compound, space group, method, remark, result
BaNd2S4, Pnma, hybrid DFT (HSE06), 4f levels left out, calculated min. direct gap 2.46 eV; calculated energy gap including spin-orbit interaction 2.44 eV
TiBi2TeO8, #2, DFT (r2SCAN), -, K0 95 GPa